First-principles data

Q: What does r2SCAN give for Zn2Ti3O8 (P4332)?
A: The gap slope with pressure is 6.5 meV/GPa, the calculated gap slope with log volume is -0.91 eV, the calculated least direct gap slope with log volume is -0.86 eV and the hydrostatic bulk modulus is 140 GPa.

Q: What does r2SCAN+rVV10 shifted to the HSE06 gap give for C7H11NO4 (P21)?
A: The onset of direct absorption at 1 per μm is 6.31 eV, the calculated onset above band gap is 0.00 eV, the onset of direct absorption at 10 per μm is 6.43 eV, the direct absorption at 589 nm is 0.00 per μm and the efficiency of an ideal solar cell 0.5 μm thick by direct absorption is 0.0 %.

Q: What does r2SCAN give for NaSrAmWO6 (#8)?
A: The nearest neighbours (W–O) is 1.88 Å, the nearest neighbours (Na–O) is 2.26 Å, the nearest neighbours (Am–O) is 2.34 Å and the nearest neighbours (Sr–O) is 2.43 Å.

Task: estimate the r2SCAN result for the yttrium tin boride Y3SnB (#221).
Answer: volume 25.3 Å³/atom

Q: What does r2SCAN+U+rVV10 give for the strontium manganese chloride SrMn2Cl6 (#162)?
A: The nearest neighbours (Mn–Cl) is 2.54 Å and the nearest neighbours (Sr–Cl) is 2.89 Å.

Q: What does HSE06 give for InAs (P42/mnm)?
A: The calculated band gap is 0.55 eV.
Experimentally, InAs (zincblende, F-43m) has a band gap of 0.35 eV (300 K).

Task: estimate the r2SCAN result for Hf2ZrCo (Cmcm).
Answer: states at the Fermi level per eV per atom of its element (Hf 5d) 0.93, states at the Fermi level per eV per atom of its element (Zr 4d) 1.25 and states at the Fermi level per eV per atom of its element (Co 3d) 0.65

Task: estimate the r2SCAN result for intermetallic Ni3Zn2In (#123).
Answer: formation energy -0.18 eV/atom